First-principles data

Formula	Functional	Remark	Area-specific resistance [fΩ m²]	Mean electron reflectivity seen from the ($\bar{1}$ 7 $\bar{6}$) grain [%]	Mean electron reflectivity seen from the ($\bar{2}$ 3 $\bar{1}$) grain [%]	Area-normalized Landauer conductance [×10¹⁵ S/m²]
the asymmetric 33.3° tilt grain boundary about [111], (-1 7 -6)/(-2 3 -1) in fcc Ir	PBEsol + Landauer transport	the same calculation in r2SCAN missed its lab check; may not be converged	0.700	58.4	58.7	0.8364